Calculated properties

| Formula | System | Theory | Remark | Base-10 logarithm of the reaction rate in s⁻¹ per unoccupied site, starting from the gaseous reactant at 1 Torr and 25 °C | Base-10 logarithm of the reaction rate in s⁻¹ per unoccupied site, starting from the gaseous reactant at 1 Torr and 250 °C | Base-10 logarithm of the reaction rate in s⁻¹ per unoccupied site, starting from the gaseous reactant at 1 Torr and 600 °C | log10 of the rate constant in s⁻¹ for reaction from the adsorbed state at 25 °C |
|---|---|---|---|---|---|---|---|
| H/Si(110) at a coverage of one H on every top-layer Si atom | etch step (*Si)SiF3 + H2O(g) → *SiH + SiF3(OH)(g) (H2O breaking the last Si-Si back bond; once the site has reacted with 2 HF), in-plane cell area of 1.25 nm² | transition-state theory on HSE06-D3(BJ)//r²SCAN+rVV10 | r2SCAN+rVV10 missed its lab check on barriers | -14.6 | -7.6 | -3.7 | -8.7 |